DFT results

formula	symmetry	theory	result
orthorhombic Cs1 La1 S3 Zn1	Cmcm, orthorhombic	r²SCAN+rVV10	formation enthalpy -1.8 eV per atom
TbSeBr	Pmmn	PBEsol	Hubbard-I f-to-conduction-band excitation energy 3.8 eV
hexagonal Ga1 O3 Sc1	P63cm, hexagonal	DD-RSH-CAM with spin-orbit coupling	computed difference between the lowest direct and fundamental band gaps (E_dir − Eg) in DD-RSH-CAM 0.14 eV
YCu4P2	P42/mnm	r2SCAN	modulus of elasticity in shear 61 GPa; Young's modulus 159 GPa